Calculated properties

RPBE//rev-vdW-DF2 predicts that adsorbed CHCCHCHC on Ir(100) (remark: the same calculation in rev-vdW-DF2 missed its lab check) has a formation energy referenced to gas-phase CH4 and H2 of 5.70 eV.
DFT (r2SCAN) gives cleavage through a sheet of interstitial N in the (100) plane of Cu (Fm-3m) (3.92 N per nm² or 1 per 4 primitive cells of the plane, neutral cell, cut between atomic planes 1.79 Å apart) an unrelaxed separation energy at an opening displacement of 0.25 Å of 0.246 J/m^2, an unrelaxed separation energy at an opening displacement of 0.45 Å of 0.602 J/m^2, an unrelaxed separation energy at an opening displacement of 0.65 Å of 0.970 J/m^2, an unrelaxed separation energy at an opening displacement of 0.9 Å of 1.377 J/m^2, an unrelaxed separation energy at an opening displacement of 1.4 Å of 1.946 J/m^2 and an unrelaxed separation energy at an opening displacement of 2.2 Å of 2.368 J/m^2.
rev-vdW-DF2 predicts that N2O adsorbate on Ru(0001) with a preadsorbed Me-amd density of 3.1 nm⁻² (1.59 nm² cell, Me-amd: N,N'-dimethylacetamidinate) has a nearest-neighbour N_ads–Ru_surf distance of 2.00 Å, a nearest-neighbour O_ads–Ru_surf distance of 2.10 Å, a nitrogen–nitrogen bond length in the adsorbate of 1.34 Å and a N–O bond distance in the adsorbate of 1.41 Å.
r2SCAN on HSE06 geometries predicts that Li_Ga-Mn_Ga in GaN (gallium mononitride) (charge -2, spin 2, about Cs symmetry, nucleus: Ga with 4 N at 1.92 to 1.96 Å, 3.2 Å from the atom with the most spin, mean of 2 alike) (remark: the isotropic part lacks core polarization; in a test radical the isotropic part was over 25% off the all-electron value) has an A_iso(⁶⁹Ga) of 13.1 MHz and a ⁶⁹Ga anisotropic hyperfine parameter b (A∥ = a + 2b) of 0.77 MHz.
transition-state theory on r2SCAN+rVV10 predicts that a single Ru adatom on 1.5% biaxially tensile-strained Au(111) (remark: not checked against measurements; only a scale, as the barrier is under 3 kT) has an adatom hop rate per path along the easy diffusion direction at 250 °C of 2.5e+11 s⁻¹ and an adatom hop rate per path along the easy diffusion direction at 400 °C of 4.2e+11 s⁻¹.
RPBE//rev-vdW-DF2 predicts that the reaction WCl5* → WCl4* + Cl* on Si-terminated tetragonal WSi2(112) precovered with 5.6 I per nm² (1.24 nm² cell) (remark: the layer has a lower arrangement that the search missed; the surface itself rearranges; the layer rearranges into a higher form than its reference, and a lower one may exist; may include a further rebuilding of the surface; it binds differently on the clean surface; the top lies below the separated reactants or products) has a transition-state energy relative to that on the clean surface, both referenced to the gas phase of 2.57 eV.
TASK gives C_i defect near the interface of nitrided SiO2 on the (11-20) face of 4H-SiC (d = 0.9 Å from interface 2 into the a-SiO2, bonded to 1 N (charge +2), bonded to 1 H, 1 O and 2 Si (charge -2)) (remark: one site in one model; one charge is only metastable; includes a wider rearrangement of the stack; the defect moves or rebonds away from this site; the same calculation in HSE06 missed its lab check) a Fermi level above the 4H-SiC VBM at which charge states -1 and -2 have equal formation energy of 3.23 eV.
r2SCAN on PBEsol geometries gives amorphous Ni45Al30C25 (a-Ni45Al30C25) (structure obtained by quenching the liquid) (remark: some light atoms bonded to each other; not fully relaxed; a learned potential made the glass) a rough Ni-derived fraction of the atom-projected DOS at the Fermi level of 84 %, a rough Al-derived fraction of the atom-projected DOS at the Fermi level of 6 % and a rough C-derived fraction of the atom-projected DOS at the Fermi level of 10 %.
r2SCAN-D4/SMD//B3LYP-D4 gives the reaction SiF3-SiH(SiH3)2 + OH⁻ (Si-Si cleavage, aqueous, Si cluster model) (3 additional explicit H₂O, etchant at 1 mol L⁻¹, associative reaction path) (remark: this method missed its lab check; the change with temperature is unreliable) a common logarithm of the transition-state theory (TST) rate per bond per second in 1 molar etchant at 80 °C of 5.5.
LDA + Landauer transport gives Co impurity at the fcc Rh Σ9 (114)[1-10] symmetric tilt GB (on Rh sites, solute coverage 3.26 atoms/nm²) (remark: the same calculation in r2SCAN missed its lab check on pure metals' clean boundaries; the functionals differ widely on the added resistance; what a magnetic solute adds depends strongly on the functional; may not be converged) a solute-induced increase in specific grain boundary resistance of 0.031 fΩ m², an area-specific resistance of 0.448 fΩ m², a mean electron reflection probability of 51.4 % and an areal Landauer conductance of 1.147 ×10¹⁵ S/m².
harmonic transition-state theory on optB88-vdW//rev-vdW-DF2 predicts that the reaction Ni(EtCp)2* → Ni(cyclo[C(CHCH3)CHCHCHCH])(EtCp)* + H* on Ni/Si-terminated NiSi(111) precovered with 3.9 CH3 per nm² (A = 1.54 nm²) (remark: the same calculation in rev-vdW-DF2 missed its lab check on clean surfaces' barriers; any barrier to entering the layer is left out; may be too fast, as any rise to the separated fragments isn't counted) has a log10 of the reactive sticking coefficient at 300 °C, neglecting site blocking by the layer of -0.2.
r2SCAN ΔSCF gives an O atom (neighbours Ga at 1.82 Å (which has 4 O), In at 2.12 Å (6 O), In at 2.19 Å (5 O)) in amorphous In-Ga-Zn oxide (In:Ga:Zn = 1:2:1) (defect-free, quenched sample 8) (remark: not checked against measurements; a learned potential made the glass) an oxygen 1s core-level binding energy minus its mean value in the film without defects of -0.52 eV.